First-principles data

compound	space group	case	theory	remark	result
RuSi	Pm-3m	ruthenium-site manganese	optB86b-vdW on r2SCAN geometries	not checked against measurements	solution energy (against bulk Mn and bulk Ru) 0.35 eV
AbC BaC-stacked ZrSSe on ZrSe2, with ZrSSe ordered S-Zr-Se from the bottom	-	sites lettered from the bottom, anions in capitals, strained to a common lattice	HSE06 on r2SCAN+rVV10 geometries	not checked against measurements	valence band maximum relative to the vacuum above (at Γ) -6.200 eV; share of the valence band maximum on layer 1 from the bottom 99 %; share of the valence band maximum on layer 2 from the bottom 1 %; conduction band minimum relative to the vacuum above (at M) -5.118 eV; share of the conduction band minimum on layer 1 from the bottom 100 %; share of the conduction band minimum on layer 2 from the bottom 0.00 %
tetragonal SrTiO3	I4/mcm	titanium-site palladium, charge -1, spin 1/2, about C1 symmetry, nucleus: O with 1 Ti at 1.89 Å, 1 Pd at 2.00 Å and 4 Sr at 2.63 to 2.89 Å, 2.0 Å from the atom with the most spin	DD-PBE0 on HSE06 geometries	some of the distortion may be the host's own	isotropic ¹⁷O hyperfine coupling a -16.4 MHz; axial ¹⁷O hyperfine coupling b (A∥ = a + 2b) -2.84 MHz; quadrupole coupling eQVzz/h of ¹⁷O -5.27 MHz; net spin on the atom (in its Voronoi cell) 0.013 electrons
bare hexagonal La2O3(0001)	-	Si atom (in C3H9Si; bonded to 3 C, and to O of the surface) of reacted SiHMe3 (split into C3H9Si (on O) and H (on La)), coverage 0.83 per nm²	r2SCAN on r2SCAN+rVV10 geometries	other products may be lower; a little less sure, as it converged slowly	Bader charge of Si (with the core hole, counting its charge) 2.20 e; adsorbate's gain of Bader electrons with the core hole (which overstates the charge transfer) 0.27
interstitial hydrogen near the interface between HfO2 and Ge(001)	-	0.2 Å into the Ge from interface 1, the upper (001) face of Ge against HfO2, bonded to 1 O at charge +1, bonded to 1 O at charge -1	HISS	one site in one model; shallow levels aren't counted; includes a wider rearrangement of the stack	stable charge across the gap of Ge 1 e
reaction Mo(Cp)* + H* → Mo* + CpH* on Si-terminated Mo5Si3(110)	-	-	rev-vdW-DF2	-	Mo-C distance in the transition state (breaking bond) 3.10 Å; C-H distance in the transition state (forming bond) 1.10 Å; magnitude of the transition state's imaginary frequency (rigid slab) 66 cm-1; net Bader charge on the adsorbate in the transition state -0.71 e; zero-point correction to the forward barrier 0.02 eV
first intermediate in the cleavage of the Al–N bond of the AlN cluster model AlCl2(H2O)-NH2 by H3PO4 in aqueous solution	-	3 further explicit waters, etchant at 1 mol/L, a path on which the metal first binds the new group; at this point: with the bond whole and a new group other than water on the metal	ωB97M-V/SMD//B3LYP-D4	-	Al-N Wiberg bond order (bond to the leaving group) 0.39; intrinsic atomic orbital charge on the central Al 1.20 e; intrinsic atomic orbital charge on the leaving N -0.80 e
wurtzite GaN	P6_3mc	gallium-site indium adjacent to a nitrogen vacancy defect, charge +2, spin 1/2, about Cs symmetry, nucleus: Ga with 4 N at 1.94 to 1.95 Å, 3.29 Å from the atom with the most spin, mean of 2 alike	HSE06 hybrid DFT	the sign means little, as η is near 1	quadrupole coupling eQVzz/h of ⁶⁹Ga 5.34 MHz; field-gradient asymmetry η 0.96
near-interfacial Si-site C in the SiO2/4H-SiC(11-20) system	-	0.9 Å into the 4H-SiC from interface 1, at a site bonded to 3 C + 1 O	TASK	one site in one model; the same calculation in HSE06 missed its lab check	effective correlation energy U (charge +1) 0.56 eV; effective correlation energy U (charge 0) 3.05 eV; effective correlation energy U (charge -1) 0.51 eV
4H-SiC(0001), with one OH on each top Si atom	-	ordered monolayer of the silanetriol C12H12O3Si (O-H* + R-Si(OH)3 → O-Si(OH)2R* + H2O, R = biphenyl-4-yl), 4.88 molecules per nm², 2 per cell	optB88-vdW on rev-vdW-DF2 geometries	not checked against measurements; on the hexagonally stacked one of this polytype's two terraces; the silanes aren't cross-linked; a packing that reacted further is lower, so the layer may not last	reaction energy per molecule (from the uncoated surface and the gas, negative if favourable) -0.17 eV
individual C atom on the (110) surface of Al	-	-	DFT (PBEsol)	not checked against measurements	adsorption energy from the free atom (negative if bound) -7.300 eV
NiSi	Pnma	calcium diffusing by the vacancy mechanism, on Si's site, paired with a vacancy of Si, axes b < a < c, rich limits set by the pure elements or spontaneous vacancies, ignoring other compounds	PBEsol on r2SCAN geometries	the same calculation in r2SCAN missed its lab check; an upper bound; diffusion in real samples may be far faster	activation energy of diffusion with equilibrium vacancies (Ni-rich) 1.64 eV; activation energy of diffusion with equilibrium vacancies (Si-rich) 2.82 eV
gas-phase oxidative addition TaHCp2 + N2H4 → TaH(NH2)2Cp2	-	-	ωB97M-V//ωB97X-D3(BJ)	-	Eckart tunneling factor at the highest transition state (100 °C, triplet path) 6500; Eckart tunneling factor at the highest transition state (200 °C, triplet path) 39; Eckart tunneling factor at the highest transition state (300 °C, triplet path) 7.2; Eckart tunneling factor at the highest transition state (400 °C, triplet path) 3.6
rock-salt Al0.75Sc0.25N co-doped with 4.17 at.% Mg and 4.17 at.% Si (cation basis)	-	stress-free, one quasi-random Al32Sc12Si2Mg2N48 cell	r2SCAN meta-GGA	the same calculation in r2SCAN+rVV10 missed its lab check	energy relative to the wurtzite phase 216.7 meV per formula unit
C on Ga's site with added H near the interface of Al2O3 on cation-terminated In0.5Ga0.5As(001)	-	2.9 Å into the In0.5Ga0.5As from interface 1, the upper cation-terminated (001) face of In0.5Ga0.5As against Al2O3	HSE06 hybrid DFT	one site in one model; one charge is only metastable; includes a wider rearrangement of the stack; this method missed its lab check	transition level above valence band of In0.5Ga0.5As (-1/-2) 0.68 eV
HfZrO4	Pc	Sr on Hf's site next to Ta on Hf's site, polar orthorhombic phase, Hf and Zr in alternate (001) planes, charge -2, spin 1/2, about C1 symmetry, nucleus: O with 1 Ta at 2.04 Å, 1 Zr at 2.13 Å and 1 Hf at 2.14 Å, 2.04 Å from the atom with the most spin	DD-PBE0 on HSE06 geometries	-	isotropic ¹⁷O hyperfine coupling a 3.77 MHz; axial ¹⁷O hyperfine coupling b (A∥ = a + 2b) -3.69 MHz; quadrupole coupling eQVzz/h of ¹⁷O 2.48 MHz; net spin on the atom (in its Voronoi cell) 0.042 electrons
reaction Mo(C6H6)2* + O* → Mo(cyclo[CCHCHCHCHCH])(C6H6)* + OH* on Mo(321) precovered with 10.8 O per nm²	-	1.67 nm² cell	RPBE//rev-vdW-DF2	the barrier may be too high, as the path starts above the reactants' lowest state; it binds differently on the clean surface; the clean surface's cell may differ in width	energy of the transition state less that on the clean surface, both relative to the gas 4.88 eV
surface reaction Al(CH3)3F_ads → Al(CH3)2F_ads + CH3_ads over Pt(111)	-	-	optB88-vdW//rev-vdW-DF2	the same calculation in rev-vdW-DF2 missed its lab check; a bond is so stretched that an adsorbate may be little more than its pieces	activation barrier from the adsorbed reactant 0.16 eV
shorted capacitor of wurtzite Al0.67Sc0.33N (0001) on Pt(111) and under Ti(0001)	-	8 cation planes thick, ordered alloy with zigzag chains of the rarer cation, fcc Pt and hcp Ti strained to fit the film, single domain	TASK on r2SCAN+rVV10 geometries	not checked against measurements; an electrode reconstructed; an interface reacted; such voltages were far off in lab checks, mostly with the wrong sign	built-in voltage (top electron barrier minus bottom, at zero displacement field) -1.04 V
substitutional Pb on the Mo site in freestanding 2H-MoS2 monolayer	-	-	HSE06 hybrid DFT	the same atoms are lower as another defect; the spin is unsure; such sites, shapes and spins missed their lab check	net spin moment (charge +1) 3 μB; net spin moment (charge 0) 2 μB
the product complex of the gas-phase protolysis Pt(CH3)3Cp + CH3OH → Pt(CH3O)(CH3)3 + CpH	-	singlet	r2SCAN-D4//ωB97X-D3(BJ)	not checked against measurements	enthalpy at 298 K relative to the separated reactants 49.5 kJ/mol
intermediate (INT) along the aqueous-phase pathway for Si–O bond breaking by the OH⁻ anion in the Si(OSiH3)F2-OSiH3 cluster model of SiO2	-	1 further explicit water, etchant at 1 mol/L, associative path; at this point: adduct	ωB97M-V/SMD//B3LYP-D4	-	Si-O Wiberg bond order (bond to the leaving group) 0.64; intrinsic atomic orbital charge on the central Si 1.94 e; intrinsic atomic orbital charge on the leaving O -1.01 e
V2AlC	P6_3/mmc	rhenium diffusing by the vacancy mechanism, on Al's site, paired with a vacancy of Al	RPBE on r2SCAN geometries	not checked against measurements	solute-vacancy binding energy (positive if they attract) -0.06 eV
bare β-Si3N4 (0001) surface	-	C atom (bonded to 3 H and C; one of 9 alike) of intact adsorbed Ta(NtBu)(NEt2)3, coverage 0.67 per nm²	r2SCAN on r2SCAN+rVV10 geometries	the surface is metastable, as it has a lower form	Bader charge of C (ground state) -0.01 e; Bader charge of C (with the core hole, counting its charge) -1.15 e; adsorbate's gain of Bader electrons with the core hole (which overstates the charge transfer) 0.13; range of the initial-state C 1s shifts over the like atoms (highest less lowest) 0.70 eV